[r2SCAN+rVV10] Rb2CePmS4 (space group P2/m, monoclinic): m*h,b = 20 m0
[r2SCAN+rVV10] NbSe2Cl2 (space group P-1): effective hole mass along a direction tilted 5° from the c axis = 1.1 m0, hole mass 25° off the (010) normal = 5.1 m0, hole effective mass at 2° from the normal to the bc plane = 10 m0
[r2SCAN] SrPuV2O8 (space group I-4m2, tetragonal): ab-plane hole mass = 9.1 m0, mh* (∥ c) = 8.2 m0
[r2SCAN+rVV10] NaIn2PuI6 (space group R3, rhombohedral): ab-plane hole mass = 12 m0, mh* (∥ c) = 46 m0
[r2SCAN+rVV10] C6H12N2O8S2 (space group P-1, triclinic): mh at 3° to [100] = 5.1 m0, hole effective mass mh* at 15° from [010] = 50 m0
[r2SCAN+rVV10] TlSeO2F (space group P21/m, monoclinic): mh* at 4° from [10−1] = 1.1 m0, m*h,b = 2.5 m0, hole effective mass at 23° from the normal to the bc plane = 2.9 m0
[r2SCAN+rVV10] LiSrPuSe3 (space group P21/m, monoclinic): m*h,b = 0.25 m0, effective mass of holes in the a direction = 0.98 m0
[r2SCAN+rVV10] LiTaCl6 (space group P-31m, trigonal): ab-plane hole mass = 2.4 m0, mh* (∥ c) = 4.2 m0
[r2SCAN] NaPr2(SO4)2F3 (space group C2/c, monoclinic): m*h,b = 4.8 m0, mh* (∥ c) = 13 m0
[r2SCAN+rVV10] C10H6O4 (space group Fdd2, orthorhombic): mh* (∥ c) = 4.0 m0, m*h,b = 7.7 m0, effective mass of holes in the a direction = 37 m0
[r2SCAN] GdGaF6 (space group R-3, rhombohedral): ab-plane hole mass = 7.9 m0, mh* (∥ c) = 5.9 m0
[r2SCAN] TlCaF5 (space group C2/c, monoclinic): hole effective mass along a* = 1.5 m0, m*h,b = 7.5 m0, mh* (∥ c) = 14 m0
[r2SCAN] NaBa2TcN4 (space group Pmmn): m*h,b = 1.4 m0, mh* (∥ c) = 3.8 m0, effective mass of holes in the a direction = 8.1 m0
[r2SCAN+rVV10] C12H6O4·2H2O (space group P-1): hole effective mass at 12° from the normal to the bc plane = 7.8 m0, mh* at 21° from [1−1−1] = 27 m0
[r2SCAN] Y4Cu7O16 (space group P-1, triclinic): hole effective mass at 31° from the normal to the bc plane = 6.3 m0, hole effective mass at 16° from the c* axis = 10 m0, mh* at 13° from [1−10] = 15 m0
[r2SCAN] Ca2ScVO6 (space group P21/c, monoclinic): mh at 12° to [100] = 3.9 m0, hole effective mass at 12° from the c* axis = 4.9 m0, m*h,b = 5.9 m0
[r2SCAN+U] Cs3Mn3V4O16 (space group P-1, triclinic): effective mass of holes in the a direction = 3.5 m0
[r2SCAN+rVV10] Sr3GeS4 (space group Pmn21, orthorhombic): m*h,b = 0.49 m0, mh* (∥ c) = 0.50 m0, effective mass of holes in the a direction = 2.7 m0
[r2SCAN+rVV10] Rb2Sm2ZrSe6 (space group C2/m, monoclinic): m*h,b = 0.45 m0, effective mass of holes in the a direction = 0.51 m0, out-of-plane hole effective mass (⊥ ab) = 12 m0
[r2SCAN+rVV10] CaAgSeBr (space group R-3m): ab-plane hole mass = 1.7 m0, mh* (∥ c) = 7.4 m0
[r2SCAN+rVV10] AgVBr6 (space group R-3, rhombohedral): ab-plane hole mass = 1.5 m0, mh* (∥ c) = 1.5 m0
[r2SCAN+rVV10] Cs2NpO2S2 (space group C2/m, monoclinic): mh at 7° to [100] = 20 m0
[r2SCAN+rVV10] Zn4(P2S6)3 (space group C2/m): m*h,b = 0.69 m0, hole effective mass at 27° from the c* axis = 3.0 m0, mh at 27° to [100] = 7.7 m0
[r2SCAN+rVV10] CrGeTe3 (space group R-3): ab-plane hole mass = 0.44 m0, mh* (∥ c) = 5.6 m0